DFT results

Task: estimate the GGA-PBE result for a neutral W-site vacancy (site 1 of 2) in Nb3W2C2N3 in P3m1, #156 (40-atom simulation cell).
Answer: mean outward shift of the defect site's first shell of neighbours 0.112 Å and largest shift of a host atom 0.171 Å

Q: What does GGA-PBE give for a neutral Zr-site vacancy in ZrTiSi4 in F222, #22 (36-atom simulation cell)?
A: The mean outward shift of the defect site's first shell of neighbours is -0.099 Å and the largest shift of a host atom is 0.236 Å.

Q: What does GGA-PBE give for a neutral B-site vacancy in dinickel boride (Ni2B) in I4/mcm, #140 (24-atom simulation cell)?
A: The mean outward shift of the defect site's first shell of neighbours is 0.003 Å and the largest shift of a host atom is 0.037 Å.

Q: What does GGA-PBEsol give for a neutral Ga antisite on the P site in CuPt-ordered Ga2PAs in R3m, #160 (28-atom simulation cell)?
A: The mean outward shift of the defect site's first shell of neighbours is 0.052 Å and the largest shift of a host atom is 0.088 Å.

Task: estimate the PBE+D3(BJ) result for a neutral Se-site vacancy (next to 2 Bi and 1 Sb) in BiSbSeTe2 in P1, #1 (30-atom simulation cell).
Answer: mean outward shift of the defect site's first shell of neighbours -0.126 Å and largest shift of a host atom 0.386 Å

Task: estimate the GGA-PBEsol result for a neutral Rh-site vacancy in RhPtO4 in Cmmm, #65 (24-atom simulation cell).
Answer: mean outward shift of the defect site's first shell of neighbours 0.022 Å and largest shift of a host atom 0.066 Å

Q: What does GGA-PBEsol give for a neutral Al antisite on the Mg site in MgAl3 in Cmmm, #65 (32-atom simulation cell)?
A: The mean outward shift of the defect site's first shell of neighbours is -0.028 Å and the largest shift of a host atom is 0.034 Å.

Task: estimate the GGA-PBEsol result for a neutral Mn-site vacancy in MnPd in P4/mmm, #123 (32-atom simulation cell).
Answer: mean outward shift of the defect site's first shell of neighbours -0.018 Å and largest shift of a host atom 0.021 Å

Q: What does GGA-PBE give for a neutral O-site vacancy (site 1 of 3) in θ-alumina in C2/m, #12 (30-atom simulation cell)?
A: The mean outward shift of the defect site's first shell of neighbours is -0.054 Å and the largest shift of a host atom is 0.215 Å.

Task: estimate the GGA-PBE result for a neutral Ga-on-Al antisite in Ga3AlN4 in C2/m (32-atom cell).
Answer: mean outward shift of the defect site's first shell of neighbours 0.042 Å and largest shift of a host atom 0.045 Å

Task: estimate the GGA-PBEsol result for a neutral Fe-site vacancy in FePtNi6 in P4/mmm, #123 (32-atom simulation cell).
Answer: mean outward shift of the defect site's first shell of neighbours -0.022 Å and largest shift of a host atom 0.035 Å

Task: estimate the GGA-PBE result for a neutral Co antisite on the S site (4-fold site) in nonacobalt octasulfide (Co9S8) in I4/mmm, #139 (34-atom simulation cell).
Answer: mean outward shift of the defect site's first shell of neighbours 0.087 Å and largest shift of a host atom 0.087 Å

Task: estimate the GGA-PBEsol result for a neutral P-site vacancy (next to 2 Al and 2 Ga) in InGaAlP3 in Imm2, #44 (30-atom simulation cell).
Answer: mean outward shift of the defect site's first shell of neighbours -0.195 Å and largest shift of a host atom 0.234 Å

Q: What does GGA-PBEsol give for a neutral Y-site vacancy in YGa3 in P63/mmc, #194 (24-atom simulation cell)?
A: The mean outward shift of the defect site's first shell of neighbours is -0.166 Å and the largest shift of a host atom is 0.277 Å.

Task: estimate the GGA-PBE result for a neutral Ni-on-Zr antisite in ZrNi2 in Fd-3m (24-atom cell).
Answer: mean outward shift of the defect site's first shell of neighbours -0.049 Å and largest shift of a host atom 0.351 Å

Task: estimate the GGA-PBEsol result for a neutral In antisite on the Sb site (site 1 of 2) in In4PAsSb2 in R3m, #160 (32-atom simulation cell).
Answer: mean outward shift of the defect site's first shell of neighbours -0.032 Å and largest shift of a host atom 0.092 Å

Task: estimate the GGA-PBEsol result for a neutral In-site vacancy (next to 3 P and 1 Sb) in In3P2Sb in P3m1, #156 (biaxially strained by +2% in the (0001) plane ({111} in cubic notation), cell of 24 atoms).
Answer: mean outward shift of the defect site's first shell of neighbours -0.655 Å and largest shift of a host atom 2.391 Å

Q: What does r²SCAN give for a neutral Se antisite on the S site (site 3 of 3) in Sn4S5Se3 in R3m, #160 (24-atom simulation cell)?
A: The mean outward shift of the defect site's first shell of neighbours is 0.013 Å and the largest shift of a host atom is 0.013 Å.

Q: What does GGA-PBEsol give for a neutral Zr antisite on the Ba site in Ba2ZrHfO6 in P4/mmm, #123 (30-atom simulation cell)?
A: The mean outward shift of the defect site's first shell of neighbours is -0.029 Å and the largest shift of a host atom is 0.439 Å.

Task: estimate the GGA-PBE result for a neutral Cd vacancy in fluorite CdF2 in Fm-3m (24-atom cell).
Answer: mean outward shift of the defect site's first shell of neighbours 0.211 Å and largest shift of a host atom 0.211 Å

Q: What does r²SCAN give for a neutral Al-site vacancy in Sc2InAlO6 in R3, #146 (40-atom simulation cell)?
A: The mean outward shift of the defect site's first shell of neighbours is 0.264 Å and the largest shift of a host atom is 0.363 Å.

Q: What does GGA-PBE give for a neutral Nb-site vacancy in HfNbCN in P4/mmm, #123 (32-atom simulation cell)?
A: The mean outward shift of the defect site's first shell of neighbours is 0.046 Å and the largest shift of a host atom is 0.066 Å.

Q: What does GGA-PBE give for a neutral C-site vacancy in K2PdC2 in P-3m1, #164 (30-atom simulation cell)?
A: The mean outward shift of the defect site's first shell of neighbours is -0.300 Å and the largest shift of a host atom is 0.300 Å.

Task: estimate the PBE+D3(BJ) result for a neutral S-site vacancy (next to 3 Nb) in NbWS4 in P-6m2, #187 (24-atom simulation cell).
Answer: mean outward shift of the defect site's first shell of neighbours 0.122 Å and largest shift of a host atom 0.270 Å

Task: estimate the r²SCAN result for a neutral N-site vacancy in AlGaN2 in R-3m, #166 (52-atom simulation cell).
Answer: mean outward shift of the defect site's first shell of neighbours 0.025 Å and largest shift of a host atom 0.103 Å

Q: What does GGA-PBE give for a neutral Ga-on-In antisite (next to 1 As and 3 P) in In3Ga2P3As2 in Cm (30-atom cell)?
A: The mean outward shift of the defect site's first shell of neighbours is -0.141 Å and the largest shift of a host atom is 0.147 Å.

Task: estimate the GGA-PBEsol result for a neutral Ti-site vacancy in B2 FeTi (32-atom simulation cell).
Answer: mean outward shift of the defect site's first shell of neighbours 0.036 Å and largest shift of a host atom 0.099 Å

Task: estimate the GGA-PBEsol result for a neutral Pb antisite on the Te site (site 1 of 2) in Pb3Cd2S3Te2 in Cm, #8 (30-atom simulation cell).
Answer: mean outward shift of the defect site's first shell of neighbours 0.000 Å and largest shift of a host atom 0.310 Å

Q: What does GGA-PBEsol give for a neutral Ge-site vacancy (site 3 of 3) in ZrGe3O8 in Pmmm, #47 (36-atom simulation cell)?
A: The mean outward shift of the defect site's first shell of neighbours is 0.181 Å and the largest shift of a host atom is 0.641 Å.

Q: What does GGA-PBE give for a neutral O vacancy (site 2 of 6) in GaAl3O6 in Cm (30-atom cell)?
A: The mean outward shift of the defect site's first shell of neighbours is -0.026 Å and the largest shift of a host atom is 0.184 Å.

Q: What does r²SCAN give for a neutral Cr-site vacancy in zinc chromite (ZnCr2O4) in I41/amd, #141 (28-atom simulation cell)?
A: The mean outward shift of the defect site's first shell of neighbours is 0.168 Å and the largest shift of a host atom is 0.231 Å.

Q: What does GGA-PBE give for a neutral Ta antisite on the Li site in NaLiTa2O6 in R3, #146 (40-atom simulation cell)?
A: The mean outward shift of the defect site's first shell of neighbours is -0.097 Å and the largest shift of a host atom is 0.253 Å.